Simulation summary

LDA gives monoclinic Cs4Sb3AsP2 [Cm] (remark: doubtful: it includes the strain energy of another functional's geometry) a Cs4Sb3P3–Cs4Sb3As3 mixing energy (Cm endmembers as reference) of 19.71 meV per atom.
LDA gives monoclinic Cs4Sb3As2P [Cm] (remark: doubtful: it includes the strain energy of another functional's geometry) a Cs4Sb3P3–Cs4Sb3As3 mixing energy (Cm endmembers as reference) of 0.265 meV per atom.